GGA-PBEsol run on rhombohedral NbAgCo3Ni (space group R3m), +0.75% biaxial strain in the (0001) plane (remark: without LO-TO splitting) finished: ω_max(Γ) = 388 1/cm
r²SCAN run on orthorhombic TiNb2Mo3 (space group Cmm2) finished: lattice constant a = 3.194 Å, unit cell dimension b = 4.541 Å, length of lattice vector c = 13.66 Å, density = 8.738 g/cm^3, mean NN distance = 2.726 Å, distance from molybdenum to the closest atom in its first coordination shell = 2.694 Å
OFR2 run on Ca2CdO3 (space group Immm) finished: effective mass of electrons = 0.34 mₑ
GGA-PBEsol run on orthorhombic BeCd2Zn2Te5 (space group Imm2) (remark: doubtful) finished: static dielectric constant = 11
MACE-MPA-0 (machine-learned potential) run on orthorhombic BaAg2SnS4 (space group I222), -2.4% uniaxial strain along [010] finished: lowest optical-branch frequency at the BZ center (negative for an imaginary mode) = 44.64 1/cm
r2SCAN+SOC run on orthorhombic ordered Zr2As0.5P0.5 (space group Imma) finished: DOS within ~0.4 eV of EF = 0.550 states/eV per atom, excess enthalpy over a mechanical mixture of P4/nmm Zr2As and P4/nmm Zr2P = 6.531 meV/atom
HSE run on rhombohedral CdMn2SnO6 (space group R3) finished: lowest optical-branch frequency at the BZ center (negative for an imaginary mode) = 122.5 1/cm
rVV10 run on rhombohedral Te3Se5O18 (space group R3) finished: Hill shear modulus = 21.54 GPa, E_VRH = 55.27 GPa, highest Γ-point phonon frequency of the simulation cell = 693.5 1/cm, excess enthalpy over a mechanical mixture of R-3 Te4O9 and R-3 Se4O9 = 38.72 meV/atom, Hill-averaged Poisson ratio = 0.283
DD-r2SCANH run on tetragonal ordered Cd0.5Zn0.5Te (space group I-42d) finished: calculated Eg^dir = 1.951 eV
HSE12 run on orthorhombic ScLaSi2 (space group Amm2) finished: lowest optical-branch frequency at the BZ center (negative for an imaginary mode) = 162.2 1/cm
GGA-PBEsol run on hexagonal La3CuAl3Si2 (space group P-62m) (remark: without LO-TO splitting) finished: ω_max(Γ) = 289 1/cm
GGA-PBEsol run on SrCoO6Br (space group P312), on the lattice of SrCoO6I finished: lowest optical-branch frequency at the BZ center (negative for an imaginary mode) = 113.1 1/cm